Q: What does r2SCAN+rVV10 give for IrO7V2 (P2_1/c)?
A: The volumetric mass density is 6.61 g/cm³, the signed distance to the hull of all other phases (positive above) is 19 meV atom⁻¹, the cohesive energy Ec is 5.77 eV/atom and the D(EF) is 0.17 per eV per atom.

Task: estimate the r²SCAN result for As2Co(101) (Pnnm) (NSP calculation).
Answer: vacuum work function 4.99 eV